compound & system & theory & shortest Ni–Ru interatomic distance involving the solute [Å] & atoms-in-molecules (AIM) charge of the Ni solute atom [e] & Hirshfeld-partitioned magnetic moment of solute Ni [μ_B] & volume of the Voronoi polyhedron around the Ni solute [Å³] \\
\hline
nickel at the (11$\bar{2}$3)[1$\bar{1}$00] symmetric tilt grain boundary in hcp ruthenium & solute at its minimum-energy site, area per solute 0.83 nm² & r²SCAN & 2.43 & -0.01 & 0.00 & 13.8 \\